1. Li4Sr3Ge2N6 (C2/m): r2SCAN single-axis rms displacement u_rms (Li, 0 K) 0.081 Å, single-axis rms displacement u_rms (Sr, 0 K) 0.044 Å, single-axis rms displacement u_rms (Ge, 0 K) 0.035 Å, single-axis rms displacement u_rms (N, 0 K) 0.059 Å
2. monoclinic AsPSiZn (Cc), at 300 kelvin: r2SCAN phonon thermal conductivity 22 W/mK, isotope-pure lattice thermal conductivity (LTC) 23 W/mK, lattice thermal conductivity κL for 100 nm grains 6.8 W/mK, lattice contribution to the thermal diffusivity 13 mm²/s, isochoric volumetric heat capacity 1.79 MJ/(m³ K), heat-capacity-weighted anharmonic phonon linewidth as a percentage of frequency 0.70